Calculated properties

optB88-vdW run on InGaSeTe (space group R3m, #160), freestanding sheet, 2 ML (remark: doubtful) finished: ionisation energy = 5.0 eV
PBEsol+D3 run on Ga2AlAs2Sb(010) surface (space group Cm, #8), 8.4 Å thin film finished: ionisation energy = 4.9 eV
PBE0@PBE run on SnGe3I8 (space group R-3m), sheet, 2 layers finished: ionisation energy = 6.5 eV
LDA run on ilmenite sodium antimonate(11-20) surface (space group R-3, #148), 10.7 Å thin film finished: ionisation energy = 7.1 eV
r²SCAN+D3(BJ) run on Bi2Sb2S3Te3 (space group Cm), sheet, 2 layers (remark: doubtful) finished: ionisation energy = 6.0 eV
PBE0@PBE run on Si2CN4(100) surface (space group Aea2, #41), 13.8 Å thin film finished: ionisation energy = 7.9 eV
HSE06@PBE run on tetragonal gamma-lithium aluminate(001) surface, 6.3 Å thin film finished: ionisation energy = 7.7 eV
PBE+D3 run on Pb3SnI8 (space group P2/m), sheet, 2 layers finished: ionisation energy = 6.0 eV